## α-cristobalite SiO2(101) surface with 4.9 single silanol groups/nm², reaction O-Sn(OMe)3* + NH3 → O-Sn(NH2)(OMe)2* + MeOH (co-reactant's ligand exchange; following O-H* + Sn(OMe)4 → O-Sn(OMe)3* + MeOH; the grafted Sn is bonded to one O and one OH of the surface), A_cell = 1.63 nm²
HSE06-D3(BJ)//r2SCAN+rVV10 results
lowest unoccupied level of the slab (after the step, with any gaseous product gone, relative to vacuum): -2.10 eV

## Si0.5Ge0.5(100)(2×1) with two H per dimer (one on each atom), etch step (*Ge)(*Si)GeF2 + HF(g) + H2O(g) → (*Si)GeF3 + *GeH + H2O(g) (HF breaking the Ge-Ge back bond, with H2O as the proton's relay; once the site has reacted with 1 HF), Ge site (starting bonds F 1.75, F 1.77, Si 2.39, Ge 2.42 Å) whose 2.42 Å bond is broken, cell area 1.22 nm²
r2SCAN+rVV10 results
remark: its k-points omit Γ, so the gap may be too wide; one random arrangement of the alloy
lowest unoccupied level of the slab (after the step, with any gaseous product gone, relative to vacuum): -3.84 eV

## NH2/NH-terminated β-Si3N4(0001) (6.0 and 6.0 nm⁻², respectively), reaction N-H* + Zr(MeCp)2Me(OMe) → N-Zr(MeCp)2(OMe)* + CH4 (first ligand exchange), A_cell = 1.50 nm²
HSE06-D3(BJ)//r2SCAN+rVV10 results
lowest unoccupied level of the slab (after the step, with any gaseous product gone, relative to vacuum): -0.77 eV

## dimerized Ge(100)-(2×1) with one OH at the same end of every dimer in the row and one H at the opposite end, etch step (*Ge)2(*GeH)Ge(OH) + HF(g) + HF(g) → (*Ge)2(*GeH)GeF + HF(g) + H2O(g) (HF replacing OH, with a second HF as the proton's relay), at the Ge coordinated before reaction to one O (1.80 Å) and three Ge (2.44, 2.45, 2.52 Å), the 1.80 Å bond breaking, 1.28 nm² cell
r2SCAN+rVV10 results
remark: its k-points omit Γ, so the gap may be too wide
lowest unoccupied level of the slab (after the step, with any gaseous product gone, relative to vacuum): -3.94 eV

## Si(111), with one H on each top Si atom, reaction Si-H* + Zr(NMe2)4 → Si-Zr(NMe2)3* + HNMe2 (ligand exchange on a hydrogen-ended surface), 1.15 nm² cell
r2SCAN+rVV10 results
remark: its k-points omit Γ, so the gap may be too wide
lowest unoccupied level of the slab (after the step, with any gaseous product gone, relative to vacuum): -2.55 eV